When W4CrMoN6 (space group P1) is calculated with DFT-PBEsol (remark: doubtful: it includes the strain energy of another functional's geometry), the energy of mixing from W2MoN3 and W2CrN3 in the Cm structure is -2.538 meV/atom.